DFT results

post-perovskite MgGeO3 [Cmcm], (110) surface, 8.1 Å film by LDA (remark: doubtful: it includes the strain energy of another functional's geometry) => surface energy γ 1.84 J m-2